crystal  system  method  remark  result
bare GaN(10-10)  ordered monolayer of the phosphonic acid C6H2F5O3P (R-PO(OH)2 → RPO3H* + H*, R = pentafluorophenyl, H* on a surface anion), 2.43 molecules per nm², 2 per cell  optB88-vdW on rev-vdW-DF2 geometries  not checked against measurements; protons moved, so the layer isn't quite the equation's product  energy of reaction per attached molecule starting from the unfunctionalised substrate and the gas (negative if downhill) -5.75 eV
bare rutile SnO2(110)  ordered monolayer of the thiol C7H8S (R-SH → RS* + H*, R = benzyl, H* on a surface anion), 4.66 molecules per nm², 2 per cell  optB88-vdW on rev-vdW-DF2 geometries  not checked against measurements; sensitive to the slab's thickness  energy of reaction per attached molecule starting from the unfunctionalised substrate and the gas (negative if downhill) -1.85 eV
unpassivated θ-TaN(0001), Ta-terminated  ordered monolayer of the amine C10H6F17N (R-NH2 → RNH2*, R = 1H,1H,2H,2H-perfluorodecyl), coverage 3.36 molecules nm⁻², 1 per surface cell  r2SCAN+rVV10 on rev-vdW-DF2 geometries  not checked against measurements; the uncoated surface has a lower, rebuilt form  energy of reaction per attached molecule starting from the unfunctionalised substrate and the gas (negative if downhill) -2.16 eV
bare Ni(111)  ordered monolayer of the thiol C12H26S (R-SH → RS* + ½ H2, R = dodecyl), 3.85 molecules per nm², 1 per cell  rev-vdW-DF2  not checked against measurements  energy of reaction per attached molecule starting from the unfunctionalised substrate and the gas (negative if downhill) -2.60 eV; SAM formation energy per area vs the unfunctionalized surface and gas-phase precursor (favorable when negative) -10.0 eV/nm²; bare-surface work function Φ0 5.37 eV
(110) face of bare tantalum  ordered monolayer of the amine C8H19N (R-NH2 → RNH2*, R = octyl), coverage 5.21 molecules nm⁻², 2 per surface cell  r2SCAN+rVV10 on rev-vdW-DF2 geometries  not checked against measurements  energy of reaction per attached molecule starting from the unfunctionalised substrate and the gas (negative if downhill) -1.57 eV; bare-surface work function Φ0 5.00 eV
(111) face of bare aluminum  ordered monolayer of the thiol C11H22S (R-SH → RS* + ½ H2, R = undec-10-enyl), coverage 4.15 molecules nm⁻², 2 per surface cell  BEEF-vdW on rev-vdW-DF2 geometries  not checked against measurements; a thicker slab binds a little more weakly  energy of reaction per attached molecule starting from the unfunctionalised substrate and the gas (negative if downhill) -1.69 eV
(110) face of bare copper  ordered monolayer of the phosphonic acid C10H6F17O3P (R-PO(OH)2 → RPO3H* + ½ H2, R = 1H,1H,2H,2H-perfluorodecyl), coverage 3.72 molecules nm⁻², 2 per surface cell  rev-vdW-DF2  not checked against measurements; a thicker slab binds a little more weakly  energy of reaction per attached molecule starting from the unfunctionalised substrate and the gas (negative if downhill) -2.59 eV; SAM formation energy per area vs the unfunctionalized surface and gas-phase precursor (favorable when negative) -9.6 eV/nm²
(111) face of bare silver  ordered monolayer of the phosphonic acid C12H24F3O3P (R-PO(OH)2 → RPO3H* + ½ H2, R = 12,12,12-trifluorododecyl), coverage 3.97 molecules nm⁻², 2 per surface cell  rev-vdW-DF2  not checked against measurements  energy of reaction per attached molecule starting from the unfunctionalised substrate and the gas (negative if downhill) -2.09 eV; SAM formation energy per area vs the unfunctionalized surface and gas-phase precursor (favorable when negative) -8.3 eV/nm²; bare-surface work function Φ0 4.80 eV